hydroxylated m-ZrO2(-111) slab with 4.5 bridge-bonded OH per nm² of surface, surface Zr atom (bonded to 6 O, and to N of the adsorbate; 1.4 Å below the adsorbate-free surface's top heavy atom; one of 2 alike) beside intact adsorbed Ti(NMe2)4, surface coverage 0.75 nm⁻²
functional: HSE06 ΔSCF on r2SCAN+rVV10 geometries
remark: its lab check passed, but had no case like this; a bond of the surface opens; less sure for a transition metal in a compound
zirconium 3d5/2 core-electron binding energy shift (ΔCEBE) from the same level in the substrate: -0.28 eV

single Co adatom on the Ru(10-10) surface
functional: transition-state theory on r2SCAN+rVV10 with PBEsol's prefactor
remark: this method missed its lab check on barriers; the slab's magnetism may be an artefact
adatom hop rate per path along the second-easiest diffusion direction at 25 °C: 3.3e-06 s⁻¹
adatom hop rate per path along the second-easiest diffusion direction at 100 °C: 0.013 s⁻¹
adatom hop rate per path along the second-easiest diffusion direction at 250 °C: 150 s⁻¹
adatom hop rate per path along the second-easiest diffusion direction at 400 °C: 29000 s⁻¹

adsorbed Pt atom (Pt_ad) on free-standing monolayer 1T-ZrSe2
functional: r2SCAN+rVV10
remark: depends on the cell's size; the carrier is lower when delocalised; such values missed their lab check
(2+/0) defect level above the top of the valence band: -0.38 eV
(2+/0) defect level below the bottom of the conduction band: 1.22 eV
position of the +2/0 defect transition level relative to E_vac: -6.37 eV

Co in P63/mmc, cleavage through a sheet of Bi on Co sites in the (0001) plane, 4.78 Bi per nm² or 1 per 4 primitive cells of the plane, neutral cell, cut between atomic planes 1.98 Å apart
functional: DFT (PBEsol)
rigid decohesion energy at an opening of 2.2 Å: 3.391 J/m^2
unrelaxed cleavage energy at full separation: 3.627 J/m^2

bond-breaking step MoO2I2* → MoO2I* + iodine adatom on molybdenum (110) with a preadsorbed NH density of 10.7 nm⁻², simulation cell of 1.12 nm² in the surface plane
functional: harmonic transition-state theory on rev-vdW-DF2
remark: this method missed its lab check on clean surfaces' barriers; the layer rearranges into a higher form than its reference, and a lower one may exist; may be too fast, as any rise to the separated fragments isn't counted
log10(k_f/s⁻¹) at 200 °C: 1.7
log10(k_f/s⁻¹) at 300 °C: 3.6
log10(k_f/s⁻¹) at 400 °C: 5.0
log10 of the unblocked reaction probability per gas-surface encounter at 300 °C (no blocking by the layer): 0.0

intermediate species in the vapor-phase ligand exchange of W(CH3)6 with Zn(C2H5)2 producing W(C2H5)(CH3)5 and Zn(C2H5)(CH3), singlet spin state, old bonds retained alongside the new
functional: ωB97M-V//ωB97X-D3(BJ)
remark: not checked against measurements
ΔH(298 K) relative to separated reactants: -11.4 kJ/mol

TiN(001)/a-HfO2/a-SiO2/TiN(001) with 1.7 nm⁻² of excess O, Ti atom (bonded to 1 H at 1.76 Å and 6 N at 2.12 to 2.20 Å; bonded to the added H; 4.2 Å into the electrode from the electrode's outer plane against the amorphous HfO2) at interstitial H (3.2 Å into the electrode from the electrode's outer plane against the amorphous HfO2) in a stack
functional: r2SCAN ΔSCF
remark: atoms' shifts narrowly missed their lab check; one small model of the interface; the stack has a lower, rebuilt form
Ti 2p3/2 XPS peak position in binding energy (E_F = 0, calibrated to one measured peak): 455.00 eV
Ti 2p CLS vs. the average BE in the defect-free electrode interior: -0.13 eV

O_i near the SiO2/4H-SiC(11-20) interface, 1.4 Å into the 4H-SiC from interface 1, bonded to 2 Si at charge +2, bonded to 3 Si at charge -2, Fermi level at the VBM of 4H-SiC, against O2 molecules
functional: r2SCAN meta-GGA
remark: one site in one model; includes a wider rearrangement of the stack; the defect moves or rebonds away from this site; not checked against measurements
E_f (q = 0): -1.16 eV
E_f (q = -1): 2.04 eV
E_f (q = -2): 5.00 eV

a bilayer of PtSSe (S-Pt-Se from the bottom) on SnS2 in AbC CbA stacking, sites lettered from the bottom, anions in capitals, strained to a common lattice
functional: rev-vdW-DF2
remark: not checked against measurements
potential step (top vacuum minus bottom vacuum): 652.2 mV

ClO⁻-mediated Si–H bond oxidation of the Si model cluster Si(SiH3)2(OH)–H in water, stepwise oxidation mechanism, 3 additional explicit waters, etchant concentration 1 mol/L
functional: PBE0-D3(BJ)/SMD//B3LYP-D4
remark: this method missed its lab check
Gibbs free energy of association of the separated reactants into the reactant complex at 25 °C: 12.9 kJ/mol
free energy of the Si–O bond-forming transition state TS1 relative to the isolated reactants at 25 °C: 35.8 kJ/mol
free energy ΔG of the reaction intermediate referenced to infinitely separated reactants (adduct, 25 °C): 29.3 kJ/mol
ΔG(TS2) relative to separated reactants at 25 °C, H–O forms, Si–H breaks and O–Cl breaks: 54.8 kJ/mol
Gibbs free energy of the product complex relative to the separated reactants at 25 °C: -400.8 kJ/mol

CHCCHCHO* → CCHCHO* + CH* on Pt(111)
functional: harmonic transition-state theory on optB88-vdW//rev-vdW-DF2
remark: the same calculation in rev-vdW-DF2 missed its lab check on barriers; the saddle has no imaginary mode on a rigid slab
log10(k_f/s⁻¹) at 200 °C: 1.2
log10(k_f/s⁻¹) at 300 °C: 3.2
log10(k_f/s⁻¹) at 400 °C: 4.7
log10 of the reverse rate constant in s⁻¹ at 300 °C, per site at unit coverages: -2.5

amorphous Ga2O3, O atom (bonded to 3 Ga; 2.35 Å from the defect) at an O vacancy with one H 2.6 Å away (charge -1; as H on metal; the missing O was bonded to 4 Ga; the metals nearest to the vacant site are Ga at 1.5 Å, Ga at 1.8 Å, Ga at 2.3 Å, Ga at 2.3 Å and Ga at 3.3 Å)
functional: LAK on r2SCAN geometries
remark: such values missed their lab check; a learned potential made the glass; metals trap two of the electrons
¹⁷O QCC (C_Q): -4.30 MHz

gas-phase reaction Sn(CH3)F3 + HF → SnF4 + CH4
functional: ωB97M-V//ωB97X-D3(BJ)
molar reaction enthalpy Δ_rH at T = 298 K: -16.8 kJ/mol
Gibbs free energy of reaction at 100 °C and 1 bar: -9.2 kJ/mol
Gibbs free energy of reaction at 200 °C and 1 bar: -7.4 kJ/mol
Gibbs free energy of reaction at 300 °C and 1 bar: -5.4 kJ/mol
Gibbs free energy of reaction at 400 °C and 1 bar: -3.3 kJ/mol

bare anatase TiO2(101), ligand transfer O* + MoF6 → O-MoF5* + F*, which hands F to a top Ti atom (originally bonded to 5 O), 1.55 nm² cell
functional: r2SCAN+rVV10
Bader charge of the reacting Ti atom at the transition state: 2.33 e
Bader charge of the reacting O atom at the transition state: -1.08 e
Bader charge of the reacting Mo atom at the transition state: 3.23 e
Bader charge of the reacting F atom at the transition state: -0.64 e

Ni segregated to the coincidence interface between Mo(110) and Ru(0001), area per solute 1.05 nm², surface cell ratio 15:16, relative rotation 24.7°, residual Ru strain 3% / 0.9%
functional: DFT (PBEsol)
remark: not checked against measurements; an idealized interface, with no sites tried inside the Ru
impurity segregation energy from substitutional solution in bulk molybdenum, energetically most favourable site (negative if bound): -0.75 eV

amorphous mixed oxide of indium, gallium and zinc in the atomic proportions 1:1:2, O atom (of a hydroxyl; neighbours Zn at 1.98 Å (which has 5 O), Zn at 2.05 Å (4 O), In at 2.33 Å (6 O); H at 1.002 Å; 1.0 Å from the defect) at interstitial H (charge +1; as a hydroxyl; nearest metals Zn at 2.2 Å, Zn at 2.4 Å, Zn at 2.5 Å, Ga at 2.5 Å and In at 2.7 Å), broadening width 1 eV, energies corrected to reproduce the experimental peak in ZnO
functional: r2SCAN with half a core hole
remark: such values missed their lab check; a learned potential made the glass
O K-edge absorption onset at a cross section of 0.25 Mb: 533.73 eV
O K-edge XAS centroid (528–548 eV): 540.28 eV
O K-edge XANES peak energy (peak 1 of 2): 536.8 eV
O K-edge photoabsorption peak location (no. 2 of 2): 540.1 eV

α-cristobalite SiO2(101) surface with 4.9 single silanol groups/nm², reaction O-Ti(OEt)3* + H → O-Ti(OEt)2* + EtOH (ligand's removal by a hydrogen atom; following O-H* + Ti(OEt)4 → O-Ti(OEt)3* + EtOH; the grafted Ti is bonded to one O of the surface), periodic cell with a 1.63 nm² cross section
functional: rev-vdW-DF2//r2SCAN+rVV10
remark: not checked against measurements
adsorption energy prior to reaction (negative values indicate binding): -0.10 eV
ΔE_rxn (separated reactants → separated products): -0.17 eV
net energy change for adsorption plus surface reaction, starting from separated reactants and excluding product desorption: -0.83 eV
energy required to desorb the gaseous product: 0.67 eV

InGaZnO4 (amorphous, OH coverage 6.9 nm⁻²), reaction O-SiMe2(NMe2)* + H2O → O-SiMe2(OH)* + HNMe2 (co-reactant's ligand exchange; following O-H* + SiMe2(NMe2)2 → O-SiMe2(NMe2)* + HNMe2; the grafted Si is bonded to one O of the surface), periodic cell with a 1.16 nm² cross section
functional: RPBE//r2SCAN+rVV10
remark: not checked against measurements; one patch of a glass that a learned potential made; the by-product is still bonded
net energy change for adsorption plus surface reaction, starting from separated reactants and excluding product desorption: 0.82 eV

Al2SbAs in P-4m2, no. 115, H_As defect, chemically ordered alloy
functional: HSE06 hybrid DFT
remark: spin-orbit coupling matters here, and is left out; a lower state may be missing
(2+/0) defect level above the top of the valence band: 0.41 eV
(2+/0) defect level below the bottom of the conduction band: 0.93 eV

Si vacancy near the Si3N4/Si(111) interface, 4.6 Å into Si from interface 1, 4-fold Si-coordinated site
functional: HSE06 hybrid DFT
remark: one site in one model; a nearby site is lower; a lower state of another sort isn't counted; this method missed its lab check
charge transition level above the Si VBM for 0 → -1, at the fixed geometry of the initial charge state: 0.96 eV
relaxation energy after the vertical transition from charge 0 to -1: 0.17 eV
charge transition level above the Si VBM for -1 → 0, at the fixed geometry of the initial charge state: 0.64 eV
relaxation energy after the vertical transition from charge -1 to 0: 0.15 eV
mass-weighted atomic displacement on charge capture or emission, ΔQ (0/-1): 2.1 amu^½ Å

Ga-Zn-O in the amorphous phase (Ga:Zn at. ratio 1:2), Ga atom (bonded to 4 O; 2.89 Å from the defect) at interstitial H (charge -1; as a hydroxyl; nearest metals Zn at 2.2 Å, Zn at 2.4 Å, Zn at 2.4 Å, Zn at 2.4 Å and Zn at 2.7 Å)
functional: r2SCAN meta-GGA
remark: such values missed their lab check; a learned potential made the glass; metals trap two of the electrons, and in HSE06 such forms are almost never as stable as charge +1; includes a lasting rearrangement of the glass
⁷¹Ga quadrupolar coupling constant C_Q: 15.6 MHz
η_Q: 0.65

rutile tin(IV) oxide in P4_2/mnm, no. 136, Al_Sn–In_Sn, charge -1, spin 1/2, about Cs symmetry, nucleus: O with 1 Al at 2.06 Å, 1 Sn at 2.18 Å and 1 In at 2.31 Å, with the most spin
functional: r2SCAN on HSE06 geometries
remark: in a test radical the isotropic part was over 25% off the all-electron value
¹⁷O isotropic hyperfine coupling constant: -93.8 MHz
axial component of the ¹⁷O hyperfine tensor, (A∥ − A_iso)/2: -115 MHz

otherwise clean GaAs(001)-c(4×4)α, reaction Cl* + H* → HCl(g) (recombinative desorption) at the two atoms of one dimer (Ga-Cl and As-H), dimer located midway along its block, lateral cell area 1.28 nm²
functional: transition-state theory on RPBE//r2SCAN+rVV10
remark: r2SCAN+rVV10 missed its lab check on barriers
log10 of the rate constant in s⁻¹ at 400 °C: 5.6
log10 of the rate constant in s⁻¹ at 550 °C: 7.0
log10 of the rate constant in s⁻¹ at 700 °C: 7.9

monoclinic hafnium dioxide in P2_1/c, no. 14, Ba_Hf–H_i, total spin moment of 1 μB in the -2 charge state and 0 μB in the -3 charge state
functional: HSE06 hybrid DFT
remark: one charge is never the lowest (negative U); such values missed their lab check
E(q = -2, R_eq of q = -3) − E(q = -2, R_eq of q = -2): 1.42 eV
S_HR in charge state -2, from the geometry of charge state -3: 47
effective vibrational energy ħΩ of the charge -2 state along the -2/-3 configuration coordinate: 26 meV
E(q = -3, R_eq of q = -2) − E(q = -3, R_eq of q = -3): 1.99 eV
S_HR in charge state -3, from the geometry of charge state -2: 61
effective vibrational energy ħΩ of the charge -3 state along the -2/-3 configuration coordinate: 30 meV

perovskite SrTiO3 with 4 Na for Sr and 4 Ta for Ti in 8 formula units, one quasi-random cell, stress-free, space group P1, pseudocubic axes a ≤ b ≤ c
functional: PBEsol on r2SCAN+rVV10 geometries
remark: not checked against measurements
average Born effective charge of O along the a axis: -3.09 e
site-averaged b-axis Born effective charge of oxygen: -3.04 e
average c-axis Born charge of oxygen: -2.96 e

sinoite (disilicon dinitride oxide), Ti_Si defect, total spin moment of 1 μB in the -1 charge state and 2 μB in the -2 charge state
functional: r2SCAN meta-GGA
remark: one charge is never the lowest (negative U); the spin is unsure; one charge would lose its carrier to a band; such energies were too low in their lab check
vertical photoionization energy for electron emission from charge state -2: 0.63 eV
vertical emission energy for recombination of a valence band hole with the defect in charge state -2: 5.00 eV

diamond cubic elemental silicon in Fd-3m, no. 227, Bi_Si–C_Si, charge 0, spin 1/2, about C3v symmetry, nucleus: C with 3 Si at 1.93 Å and 1 Bi at 2.60 Å, part of the defect and with the most spin
functional: r2SCAN on HSE06 geometries
integrated spin magnetization in the atom's Voronoi volume: 0.296 electrons

alpha-aluminium oxide, Ge_Al–La_Al, charge +2, spin 1/2, about C1 symmetry, nucleus: Ge with 6 O at 1.87 to 1.94 Å, part of the defect, 5.34 Å from the atom with the most spin
functional: HSE06 hybrid DFT
remark: the isotropic part lacks core polarization
a_iso(⁷³Ge): 0.17 MHz
anisotropic ⁷³Ge hyperfine coupling constant b (A∥ = a + 2b): -0.02 MHz

the aqueous cleavage of the Ge-O bond of Ge(GeH3)3-OH (a cluster model of germanium) by F⁻, 3 further explicit waters, etchant at 1 mol/L, associative path
functional: LC-ωPBE-D3(BJ)/SMD//B3LYP-D4
remark: this method missed its lab check; in ωB97M-V/SMD it lies below a neighboring minimum, so is no barrier from that side
Gibbs free energy of TS2 (Ge–O bond cleavage with H transfer) relative to the separated reactants at 25 °C: 79.3 kJ/mol

bare Ni(111), ordered monolayer of the phosphonic acid C8H19O3P (R-PO(OH)2 → RPO3H* + ½ H2, R = octyl), 3.85 molecules per nm², 1 per cell
functional: rev-vdW-DF2
tail gauche bond count: 0 per cell
average number of bonds formed with the substrate: 2 per molecule
average length of the bonds between the molecule's oxygen and surface nickel: 1.97 angstrom

pristine GaN(10-10), Al atom (bonded to 3 C, and to N of the surface) of intact adsorbed AlEt3, surface coverage 1.01 nm⁻²
functional: PBEsol ΔSCF on r2SCAN+rVV10 geometries
remark: not checked against measurements; at best metastable, as a reacted form is lower
Al 2p3/2 core-level shift (CLS) referenced to Al with 3 bonded C neighbors in the isolated AlEt3 molecule: -0.95 eV

hafnium(IV) silicate in I4_1/amd, no. 141, Sb_i diffusion, path: the lowest for long-range travel along one line, charge -1
functional: DFT (PBEsol)
remark: a rival form or path lies close; not checked against measurements
lowest principal component of the activation elastic dipole tensor, transition state minus the orientation average of the ground state (positive if the crystal expands): -7.5 eV
middle principal value of the elastic dipole difference between the transition state and the orientational average of the ground state, positive for expansion: -0.3 eV
largest eigenvalue of ΔP_ij = P_ij(saddle) − ⟨P_ij(ground state)⟩ averaged over orientations (positive for lattice expansion): 7.5 eV